First-principles data

the gas-phase reaction BMe2(OiPr) → BMe2 + OiPr was studied in r²SCAN-D4//PBE0-D3(BJ) (remark: not checked against measurements), where its ΔH_diss(298 K) of the bond equals 539.1 kJ/mol.
Within PBEsol ΔSCF on r²SCAN+rVV10 geometries, a surface Cu atom (bonded to 9 Cu, and to 2 C of the adsorbate; 0.1 Å above the adsorbate-free surface's top heavy atom) beside the adsorbed product of the step RuCp2 → Ru(C5H5)* + C5H5* on clean Cu(111) (adsorbed at an areal density of 1.14/nm²) (remark: its lab check passed, but had no case like this; the product may have lower forms) is found to have an E_B(Cu 2p3/2) (E_F = 0, calibrated to one experimental line) of 932.73 eV and a Cu 2p3/2 BE shift from the substrate signal of -0.08 eV.
Within HISS, one absorbed water molecule (undissociated or split into a hydroxyl pair) in an amorphous oxide with cation ratio In:Ga:Zn = 3:1:1 (at a site beside a void where it rests at charge 0 as two hydroxyls, with O bonded to In at 2.20 Å, In at 2.21 Å, In at 2.42 Å, and O bonded to Ga at 1.88 Å, In at 2.16 Å) (remark: a learned potential made the glass; not checked against measurements, and a related check on crystals missed; one site in one model) is found to have an E_2OH − E_molecule of -1.17 eV.
the aqueous cleavage of the Ge-Ge bond of Ge(GeH3)(SiH3)(OH)-GeH3 (a cluster model of SiGe) by HF2⁻ (3 further explicit waters, etchant at 1 mol/L, direct path with no adduct) was studied in PBE0-D3(BJ)/SMD//B3LYP-D4 (remark: this method missed its lab check), where its ΔG of the reactant complex vs. separated reactants (25 °C) equals 21.8 kJ/mol, its Gibbs energy of the first intermediate relative to the separated reactants (with the bond broken and a new group on the center, 25 °C) equals 120.0 kJ/mol, its ΔG(TS2) vs. separated reactants (Ge–F formation, 3 H transfers, 25 °C) equals 151.2 kJ/mol, its second-intermediate free energy referenced to the free reactants (bond broken, entering group bonded to the centre, 25 °C) equals 140.3 kJ/mol, its G(TS3, 2 H transfers) − ΣG(isolated reactants) at 25 °C equals 148.9 kJ/mol and its Gibbs free energy of the product complex relative to the separated reactants at 25 °C equals 36.2 kJ/mol.
An O atom (bonded to 4 In; 3.43 Å from the defect) at an O vacancy holding one H (charge +1; as H on metal; the missing O was bonded to 3 In and 1 Ga; nearest metals In at 2.0 Å, Ga at 2.0 Å, In at 2.7 Å, In at 3.3 Å and Ga at 3.6 Å) in amorphous indium gallium zinc oxide with an atomic ratio of In:Ga:Zn = 2:1:1 was studied in r2SCAN (remark: such values missed their lab check; a learned potential made the glass), where its electric quadrupole coupling constant C_Q of the O-17 nucleus equals 3.77 MHz and its asymmetry parameter of the nuclear quadrupole interaction equals 0.22.
A vacancy of Zr next to interstitial H in monoclinic ZrO2 (P21/c) (charge -3, atom: O with 3 Zr at 2.04 to 2.17 Å, 2.4 Å from the defect) was studied in PBEsol ΔSCF on r²SCAN geometries (remark: such values missed their lab check), where its oxygen 1s core-electron binding energy minus its value at the same site in the defect-free lattice equals -1.17 eV and its O 1s BE shift referenced to the mean over O sites in the pristine host equals -0.95 eV.
Within LDA, Ga-doped tetragonal (P42/nmc) ZrO2 with Ga on 6.25% of cation sites and compensating vacancies on 1.56% of O sites (polar-phase (111) in-plane lattice, ε_∥ = +2%, this phase in its lowest-energy epitaxial orientation, single quasirandom Zr30Ga2O63 supercell) (remark: not checked against measurements; the tetragonal cell is distorted, and is tetragonal only on average) is found to have a mean electronic dielectric constant of 5.44.
Ta(NH)Cl4 adsorbed on N-terminated ε-TaN(10-11) was studied in rev-vdW-DF2 (remark: a bond is so stretched that an adsorbate may be little more than its pieces; some starts fell apart, so it may be short-lived), where its length of the N–H bond in the adsorbed state equals 1.03 Å.
Within RPBE//rev-vdW-DF2, the reaction AlH(N(CH3)2)2* → AlH(N(CH3)2)* + N(CH3)2* on Al-terminated Al3Ta(110) is found to have an activation energy from the adsorbed reactant of 1.15 eV and a transition-state level on the energy profile, with the gas-phase reactant as zero of -0.56 eV.
Within rev-vdW-DF2//r²SCAN+rVV10, the reaction N-H* + Ru(PhEt)(Et-chd) → N-Ru(PhEt)(Et-chd·H)* (Ru(PhEt)(Et-chd) = (1-ethyl-1,4-cyclohexadiene)(ethylbenzene)ruthenium) on AlN(0001) surface terminated by NH2 on three quarters of the top Al and by NH3 on the remaining quarter (A = 1.00 nm² per cell) (remark: not checked against measurements; includes a surface proton's move; the polar slab has an unscreened field) is found to have a ΔE_rxn (separated reactants → adsorbed products) of 1.76 eV.
Au migration by the vacancy mechanism in HfN (Fm-3m) (on Hf's site, paired with a vacancy of Hf) was studied in r2SCAN (remark: this method missed its lab check), where its E_a for diffusion at constant c_v equals 3.20 eV.
Within r2SCAN, Si substituting for Ti at the coincidence interface of C54 TiSi2(001) with Ti-terminated TiN(111) (substituting on the most compressed Ti site, one antisite atom per 1.38 nm², matched at 7:19 surface cells, rotated by 4.2°, TiN strained by -3.1% and -3.6%, with a the shortest axis and c the longest) (remark: not checked against measurements; an idealized interface, with no sites tried inside the TiN; the host has moments that may be an artifact; the interface was relaxed in a higher electronic state) is found to have an energy of the segregated solute minus that of the solute on a substitutional site in bulk TiSi2 of -0.93 eV.
Within r2SCAN, an O atom (bonded to 1 In and 2 Zn; to 2 In and 2 Zn without the defect; 2.72 Å from the defect) at interstitial H (charge -1; as a hydroxyl; nearest metals Zn at 2.4 Å, Zn at 2.4 Å, In at 2.5 Å, In at 2.6 Å and Zn at 3.4 Å) in amorphous In-Zn oxide (In:Zn = 1:3) (remark: such values missed their lab check; a learned potential made the glass; it may ionize in a larger cell; metals trap two of the electrons, and in HSE06 such forms are almost never as stable as charge +1) is found to have an electric quadrupole coupling constant C_Q of the O-17 nucleus of -2.35 MHz and an asymmetry parameter of the nuclear quadrupole interaction of 0.49.
Within r2SCAN, F on C's site in C (Fd-3m) (in its lowest form at each charge) is found to have a P_min (q = -1, E_F at VBM), lowest principal value of the elastic dipole tensor P_ij (P > 0 for expansion) of 15.8 eV, an intermediate principal double-force moment of the defect (elastic dipole, positive = expansive), charge -1, Fermi level at the top of the valence band of 15.8 eV and a largest eigenvalue of the defect force-dipole tensor at charge -1, with the Fermi level at the valence band edge (positive when the defect expands the lattice) of 30.2 eV.
The reaction Mo(NMe2)4 → Mo(NMe2)3* + NMe2* (Mo(NMe2)4 = tetrakis(dimethylamido)molybdenum) on clean Ru(0001) (1.01 nm² supercell, gas pressure 10 Pa) was studied in transition-state theory on r²SCAN+rVV10 (remark: this method missed its lab check on sticking probabilities; a structure isn't fully relaxed; crowded by its periodic images; the path was followed in a higher electronic state; with estimated vibrations), where its lg(A/s⁻¹) for the forward reaction of the adsorbed reactant, T = 250 °C equals 13.2 and its log10 k_fwd (k_fwd in s⁻¹, adsorbed reactant) at 250 °C equals 9.9.
silicon solute at the Σ9 (114)[1-10] coincidence-site-lattice symmetric tilt boundary in bcc molybdenum (X_Mo substitutional at the GB, distance to GB plane 1.9 Å, one X atom per 0.84 nm²) was studied in r2SCAN (remark: this method missed its lab check), where its impurity segregation energy with respect to the substitutional position in bulk Mo (negative = attractive) equals -0.17 eV.